DFT results

Task: estimate the PET-OMat-S (machine-learned potential) result for Y substituting for La in LaAu in Cmcm (1 in 12).
Answer: substitution energy -0.04 eV